Computed values

| formula | symmetry | case | functional | remark | result |
|---|---|---|---|---|---|
| alpha-Al2O3 | R-3c | Ca on Al's site next to interstitial Cu, charge +1, spin 1/2, about C1 symmetry, nucleus: O with 4 Al at 1.88 to 2.09 Å and 1 Cu at 2.02 Å, 2.02 Å from the atom with the most spin | r2SCAN on HSE06 geometries | in a test radical the isotropic part was over 25% off the all-electron value | ¹⁷O Fermi contact term -13.4 MHz; ¹⁷O anisotropic hfi parameter (A∥ − a)/2 -7.34 MHz |
| ferroelectric orthorhombic HfO₂ | - | Y–Zr complex (Y_Hf–Zr_Hf), charge +1, spin 1, about C1 symmetry, nucleus: O with 3 Hf at 2.06 to 2.30 Å and 1 O at 2.31 Å, 2.81 Å from the atom with the most spin | r2SCAN on HSE06 geometries | the electron may be partly the host's own; in a test radical the isotropic part was over 25% off the all-electron value | ¹⁷O Fermi contact term -29.8 MHz; ¹⁷O anisotropic hfi parameter (A∥ − a)/2 -28.5 MHz |
| beta-Ga₂O₃ | - | Be–Fe complex (Be_Ga–Fe_Ga), charge -1, spin 5/2, on the Ga site with 4 O at a mean 1.84 Å and the Ga site with 6 O at a mean 2.00 Å, about C1 symmetry, nucleus: O with 3 Ga at 1.86 to 2.08 Å and 1 Fe at 2.07 Å, 2.07 Å from the atom with the most spin | r2SCAN on HSE06 geometries | in a test radical the isotropic part was over 25% off the all-electron value | ¹⁷O Fermi contact term -11.3 MHz; ¹⁷O anisotropic hfi parameter (A∥ − a)/2 -2.94 MHz |
| monoclinic ZrO2 | P21/c | La on Zr's site next to Ti on Zr's site, charge -2, spin 1/2, about C1 symmetry, nucleus: O with 1 Ti at 1.92 Å, 1 Zr at 2.05 Å and 1 La at 2.27 Å, 1.92 Å from the atom with the most spin | PBEsol on HSE06 geometries | - | ¹⁷O Fermi contact term 4.36 MHz; ¹⁷O anisotropic hfi parameter (A∥ − a)/2 -2.38 MHz; ¹⁷O quadrupole coupling constant 2.11 MHz; net unpaired spin inside the atomic Voronoi polyhedron 0.011 electrons |